Computed values

We ran BLYP+U on a (100)-oriented surface of HgZn4S3Se2 [Imm2, orthorhombic] (film 7.9 angstroms in thickness) (remark: doubtful: it includes the strain energy of another functional's geometry) and found that its surface energy is 0.2 J/m2.
When Si6CSn4Ge [P1, triclinic] is calculated with r²SCAN, the energy of mixing from Si6CGe5 and Si6CSn5 in the C2 structure is 24.90 meV/atom.
We ran DFT-LDA on VP2O7 [P1, triclinic] and found that its largest spin moment on one atom is 1.087 μB.
When the neutral Co_Pd defect in Sc4Rh2CoPd [R-3m, rhombohedral] (simulation box of 32 atoms) is calculated with HSE, the spin polarisation near the Fermi level is 33.61 % and the largest spin moment on one atom is 1.723 μB.
When a neutral Te vacancy (site 1 of 4) in Hf3TiSe4Te4 [P3m1] (36-atom cell, from the pure elements) is calculated with BEEF-vdW (remark: doubtful: it includes the strain energy of another functional's geometry), the formation energy is 1.5 eV.
We ran TASK on the neutral N_S defect in NiC2N2S2 [C2/m, monoclinic] (simulation box of 42 atoms) and found that its net spin moment of the cell is 10.99 μB and its largest spin moment on one atom is 1.500 μB.
We ran r²SCAN on HfZr5Ga2O2 [Amm2] and found that its density of states within about 0.4 eV of the Fermi level is 0.517 states/eV per atom and its energy of mixing from Zr3GaO and Hf3GaO in the Cmcm structure is -1.238 meV/atom.
When the Ir_Pt defect in EuPt2 [Fd-3m, cubic] (1-in-16 replacement) is calculated with r²SCAN, the substitution energy is 0.7 eV.